transition-state theory on rev-vdW-DF2//r²SCAN+rVV10 run on amorphous SiO2 film surface with an areal OH density of 4.1/nm², reaction O-H* + MoCl5 → O-MoCl4* + HCl at a full inhibitor layer of (dimethylamino)trimethylsilane (bound by SiMe3(NMe2) + H* → SiC3H9* + C2H7N; 2.8 per nm²), 1.45 nm² cell, gas at 10 Pa (remark: not checked against measurements; an unconfirmed saddle; one patch of a glass that a learned potential made; the slab has a lower form; with estimated vibrations) finished: lg(k/s⁻¹) for the reaction starting from the adsorbed state, 400 °C = -5.3
transition-state theory on rev-vdW-DF2//r²SCAN+rVV10 run on amorphous Al2O3 with 7.2 OH per nm², reaction MoCl5 → MoCl4* + Cl* at a full inhibitor layer of 1,3-diisopropylimidazol-2-ylidene (bound by IiPr → IiPr*; 0.9 per nm²), 1.11 nm² cell, gas at 10 Pa (remark: not checked against measurements; from a constrained structure, not a true saddle; one patch of a glass that a learned potential made; the slab has a lower form; with estimated vibrations) finished: lg(k/s⁻¹) for the reaction starting from the adsorbed state, 400 °C = 4.8
transition-state theory on HSE06-D3(BJ)//r²SCAN+rVV10 run on amorphous Si3N4 with 4.3 NH2 and 4.3 NH per nm², reaction [C5H7O2]* + MoO2Br2 → Br* + [C5H7O2]MoO2Br at a full inhibitor layer of acetylacetone (enol) (bound by Hacac + NH2* → C5H7O2* + NH3; 3.4 per nm²), 1.16 nm² cell, gas at 10 Pa (remark: not checked against measurements; a higher saddle may lie on the way; its edge-sharing tetrahedra may be unusually reactive; one patch of a glass that a learned potential made; the slab has a lower form; with estimated vibrations) finished: lg(k/s⁻¹) for the reaction starting from the adsorbed state, 400 °C = -14.3
transition-state theory on HSE06-D3(BJ)//r²SCAN+rVV10 run on amorphous HfO2 film surface with an areal OH density of 6.7/nm², reaction O-[C4H12NSi]* + Ru(EtCp)2 → O-Ru(EtCp)* + [C4H12NSi]EtCp (Ru(EtCp)2 = bis(ethylcyclopentadienyl)ruthenium) at a full inhibitor layer of bis(dimethylamino)dimethylsilane (bound by SiMe2(NMe2)2 + H* → SiC4H12N* + C2H7N; 1.7 per nm²), 1.19 nm² cell, gas at 10 Pa (remark: not checked against measurements; from a constrained structure, not a true saddle; one patch of a glass that a learned potential made; with estimated vibrations) finished: lg(k/s⁻¹) for the reaction starting from the adsorbed state, 250 °C = -40.5
transition-state theory on optB88-vdW//r²SCAN+rVV10 run on clean (0001) surface of ruthenium, reaction Ru(tmm)(CO)3 → Ru(tmm)(CO)2* + CO* (Ru(tmm)(CO)3 = tricarbonyl(trimethylenemethane)ruthenium) at a full inhibitor layer of 1,3-dimethylimidazol-2-ylidene (bound by IMe → C5H7N2* + ½ H2; 3.8 per nm²), 1.57 nm² cell, gas at 10 Pa (remark: not checked against measurements; from a constrained structure, not a true saddle; with estimated vibrations) finished: lg(k/s⁻¹) for the reaction starting from the adsorbed state, 250 °C = -29.1